Calculated properties

Si2Cl6 adsorbed on Co/Si-terminated CoSi(100) precovered with 3.4 CO per nm², 1.17 nm² cell; r2SCAN+rVV10//rev-vdW-DF2 (remark: the same calculation in rev-vdW-DF2 missed its lab check on clean surfaces; the slab's lower magnetic state isn't used); adsorption energy E<sub>ads</sub> (negative = bound): -1.17 eV
HCN on Si-terminated NbSi<sub>2</sub>(10-12) with 2.0 N atoms per nm² preadsorbed, 1.53 nm² cell; r2SCAN+rVV10//rev-vdW-DF2 (remark: the same calculation in rev-vdW-DF2 missed its lab check on clean surfaces; the surface itself rearranges; the search may have missed a lower arrangement of the layer); adsorption energy E<sub>ads</sub> (negative = bound): -2.14 eV; change in adsorption energy relative to the clean surface (positive = weaker binding): 0.17 eV